Computed values

Q: What does PET-OMat-S+D3(BJ) (machine-learned potential) give for rock-salt BaS?
A: The Tr(κL)/3 at 300 K is 7.311 W/m·K and the direction-averaged lattice contribution to the thermal conductivity at 300 K with every element isotopically pure is 7.358 W/m·K.